{"compound": "SiO2/4H-SiC(11-20) stack", "system": "Si atom (bonded to 4 O at 1.58 to 1.62 Å; 3.8 Å from the defect's centre; 3.3 Å into the amorphous SiO2 from the other interface) at interstitial C (charge +2; 3.9 Å into the amorphous SiO2 from the interface) in a stack", "method": "r²SCAN ΔSCF on HSE06 geometries", "remark": "atoms' shifts narrowly missed their lab check; one small model of the interface; includes a wider rearrangement of the stack; not converged with the cell's size; the frozen core made Si's shifts 12% too large in test molecules; includes this model's interface dipole", "Si 2p CLS vs. the mean BE inside defect-free 4H-SiC [eV]": 2.67}
{"compound": "SiO2/Si3N4 interface", "system": "Si atom (bonded to 3 N at 1.80 to 2.12 Å; 3.4 Å from the defect's centre; 6.3 Å into the amorphous Si3N4 from the other interface) at an N vacancy (charge -2; spin moment 1 μB; 4.6 Å into the amorphous Si3N4 from the interface) in a stack", "method": "PBEsol ΔSCF on HSE06 geometries", "remark": "atoms' shifts narrowly missed their lab check; one small model of the interface; the mean of any spin-split line; atoms move off their sites; the frozen core made Si's shifts 12% too large in test molecules", "Si 2p BE shift vs. the same atom without the defect [eV]": -2.40}
{"compound": "HfO2/SiO2 on strained Si0.75Ge0.25(001) lattice-matched in plane to Si", "system": "Si atom (bonded to 3 Si at 2.36 to 2.39 Å and 1 Ge at 2.48 Å; 3.7 Å from the defect's centre; 7.4 Å into the Si0.75Ge0.25 from the Si0.75Ge0.25/SiO2 interface at the channel's upper face) at a Si vacancy (charge -1; spin moment 1 μB; 7.3 Å into the Si0.75Ge0.25 from the Si0.75Ge0.25/SiO2 interface at the channel's upper face) in a stack", "method": "r²SCAN ΔSCF on HSE06 geometries", "remark": "atoms' shifts narrowly missed their lab check; one small model of the interface; the alloy is an ordered stand-in; the mean of any spin-split line; the frozen core made Si's shifts 12% too large in test molecules", "ΔBE(Si 2p) vs. the interior average of defect-free Si0.75Ge0.25 [eV]": -0.40}